Calculated properties

| crystal | theory | remark | activation barrier from reactants adsorbed at infinite separation [eV] |
|---|---|---|---|
| reaction Ir(Cp)* + H* → Ir* + CpH* on Ir(100) | rev-vdW-DF2 | this method missed its lab check; only an estimate, as no saddle converged | 2.25 |
| the reaction cyclo[CH(O)CHCHCH2CHCH]* + O* → cyclo[CH(O)CHCHCHCHCH]* + OH* on Rh(100) | RPBE//rev-vdW-DF2 | - | 0.98 |